Al(CH3O)Cl_ads → Al(CH3O)_ads + Cl_ads on aluminum-terminated Al3Ta(110) by rev-vdW-DF2 (remark: this method missed its lab check; the top lies below the separated reactants or products) => activation barrier from the adsorbed reactant 0.73 eV
bare Si0.5Ge0.5(100), with buckled dimers (p(2×2)), PH3 adsorbed, 1.22 nm² cell by transition-state theory on r2SCAN+rVV10 (remark: not checked against measurements; one random arrangement of the alloy) => Arrhenius activation energy of molecular desorption (250 °C) 1.14 eV, log10 of the prefactor of molecular desorption in s⁻¹ (250 °C) 15.7, log10 of the rate constant of molecular desorption in s⁻¹ (150 °C) 2.1, log10 of the rate constant of molecular desorption in s⁻¹ (250 °C) 4.7, log10 of the rate constant of molecular desorption in s⁻¹ (350 °C) 6.4, log10 of the rate constant of molecular desorption in s⁻¹ (450 °C) 7.7
skutterudite LaOs4Sb12, DFT-r2SCAN optimised crystal structure by LAK + Boltzmann transport with a constant mean free path (remark: the same calculation in r2SCAN missed its lab check) => apparent carrier density from the size of the mean Hall coefficient at 295 K 0.255 ×10²² cm⁻³, Hall mobility at 295 K per nm of mean free path 6.50 cm²/(V s)
Ir atom inserted into amorphous Ru70Ta30, atom relaxed after insertion at the largest voids, unweighted mean over sites by r²SCAN (remark: a learned potential made the glass) => Bader charge of Ir (at the easiest hop's saddle) -0.98 e, Bader volume of Ir (at the easiest hop's saddle) 18.7 Å³, magnetic moment of Ir (at the easiest hop's saddle) 0.0 μB, distance from Ir to its nearest atom (at the easiest hop's saddle) 2.47 Å